Simulation summary

bare tungsten(110), reaction C2H3O2* → C2H3O* + O* at a full inhibitor layer of acetic acid (bound by AcOH → C2H3O2* + ½ H2; 7.4 per nm²), 1.48 nm² cell by r²SCAN+rVV10 -> C–O separation at the saddle point for the bond that breaks 1.92 Å, lower bound on the saddle-point imaginary frequency 312 cm-1
Ru(0001) surface covered by disordered RuO₂ with 3.8 OH/nm² (Ru native-oxide model), reaction pyridine → C5H5N* (in which its C bonds to the surface's O), 1.57 nm² cell by r²SCAN+rVV10 (remark: one patch of a glass that a learned potential made) -> C-O distance at the transition state (a bond that the reaction forms, shorter of two) 1.53 Å, C-O distance at the transition state (a bond that the reaction forms, longer of two) 2.21 Å, lower bound on the saddle-point imaginary frequency 165 cm-1
m-ZrO₂(-111) hydroxylated with 4.5 bridging OH nm⁻², reaction hexyne → C6H10* (in which its C bonds to the surface's O; hexyne = 3-hexyne), 1.33 nm² cell by r²SCAN+rVV10 -> d_TS(C–O) of the bond formed in the reaction 1.97 Å, lower bound on the saddle-point imaginary frequency 294 cm-1